DFT results

Task: estimate the hybrid DFT (HSE06) result for an O vacancy with added H near the interface of amorphous HfO2 on amorphous In3GaZn2O8 (1.2 Å into the amorphous In3GaZn2O8 from interface 1) (remark: one site in one model; the defect moves or rebonds away from this site; a lower structure may be missing; the passivant doesn't stay bonded at the defect; a nearby site is lower; a lower state of another sort isn't counted; includes a wider rearrangement of the stack; its depth differs with its charge; not checked against measurements).
Answer: binding energy (positive if bound) relative to interstitial H 6.3 Å into the amorphous In₃GaZn₂O₈, Fermi level at the VBM of amorphous In₃GaZn₂O₈ -2.01 eV